{"formula": "Ge2Si2N4SO", "sg": "Cm, monoclinic", "xc": "GGA-PBE", "enthalpy of mixing ΔH_mix from the Cm end members GeSiN2O and GeSiN2S [meV/atom]": -41.83}